PBEsol ΔSCF on r²SCAN+rVV10 geometries gives a surface Mo atom (bonded to O and 10 Mo, and to O and C of the adsorbate; 1.1 Å below the adsorbate-free surface's top heavy atom) beside reacted tricarbonyl(1,3-cyclohexadiene)ruthenium (split into C8H8O2Ru (on Mo and O) and CO (on Mo)) on 0.5 ML O(3-fold hollow)/Mo(110)-(2×1) (coverage 0.89 per nm²) (remark: its lab check passed, but had no case like this; other products may be lower) a core-level Mo 3d5/2 binding energy (from the Fermi level, calibrated to one measured line) of 228.23 eV and a core-level Mo 3d5/2 binding-energy shift (relative to the substrate's own line) of 0.33 eV. TASK on r²SCAN geometries predicts that GaN (P63mc) with Si on 2.08% of the Ga sites (9.2×10²⁰ cm⁻³) (periodic array of neutral dopants, at the undoped r2SCAN lattice, no spin-orbit coupling) (remark: not checked against measurements) has a Fermi level above the conduction band edge (undoped host with as many electrons in rigid bands) of 1.155 eV and a density of states at the Fermi level (undoped host with as many electrons in rigid bands) of 1.6e+21 per eV per cm³. harmonic transition-state theory on r²SCAN+rVV10//rev-vdW-DF2 predicts that the reaction N2* → 2 N* on N-terminated ε-TaN(10-11) (remark: the same calculation in rev-vdW-DF2 missed its lab check on barriers) has a log10 of the forward rate constant in s⁻¹ (200 °C) of 1.7, a log10 of the forward rate constant in s⁻¹ (300 °C) of 3.7, a log10 of the forward rate constant in s⁻¹ (400 °C) of 5.1, a log10 of the backward rate constant in s⁻¹ (300 °C, per site at unit coverages) of -8.8 and a log10 of the reaction probability per collision from the gas (300 °C) of 0.0. PBEsol ΔSCF on r²SCAN+rVV10 geometries gives a surface Ti atom (bonded to 8 Si, and to F of the adsorbate; 0.1 Å above the adsorbate-free surface's top heavy atom) beside intact adsorbed SiF4 on bare C54-TiSi2(001) (coverage 0.64 per nm²) (remark: its lab check passed, but had no case like this; the thin slab distorts; the surface is metastable, as it has a lower form; its calibration, in a metal, may not carry over; a bond of the surface opens) a core-level Ti 2p3/2 binding energy (from the Fermi level, calibrated to one measured line) of 454.15 eV. DFT-r2SCAN predicts that Ta migration by the vacancy mechanism in Mo2N in I41/amd (on Mo's site, paired with a vacancy of Mo) (remark: this method missed its lab check; the host's order may not be its lowest; the perfect host can distort, which makes this less sure; a lower path may be missing) has an activation energy of diffusion at a fixed vacancy concentration of 2.64 eV. DFT-r2SCAN predicts that an In atom (bonded to 5 O; 2.71 Å from the defect) at an O vacancy holding one H (charge -1; as H on metal; the missing O was bonded to 3 In and 1 Ga; nearest metals Ga at 1.9 Å, In at 2.6 Å, In at 2.7 Å, In at 3.1 Å and Ga at 3.2 Å) in low-density amorphous InGaZnO₄ (5.53 g/cm³) (remark: such values missed their lab check, which had only other elements; a learned potential made the glass; metals trap two of the electrons, and in HSE06 such forms are almost never as stable as charge +1; includes a lasting rearrangement of the glass) has a quadrupole coupling C_Q of ¹¹⁵In of -263 MHz and a field-gradient asymmetry η of 0.33. HSE06 + a hydrogenic model with r²SCAN's band mass gives an Al_Sr center in tausonite (SrTiO₃) (remark: the host's gap is unsure; this method missed its lab check) a transition level above valence band (+1/0) of 3.33 eV and a transition level below conduction band (+1/0) of 0.00 eV. r²SCAN molecular dynamics predicts that the Ge knock-on in ordered Si₀.₅Ge₀.₅ in F-43m, no. 216 (bonded to 4 Si, 144-atom cell at 0 K, kicked along [0.75 0.4 1], 54° from pointing at a bonded neighbour, on a line that passes 1.3 Å from the Ge atom 3.7 Å ahead, one trajectory after a recoil of 24.8 eV) has a distance of the struck atom from its site (at 668.17 fs) of 7.52 Å.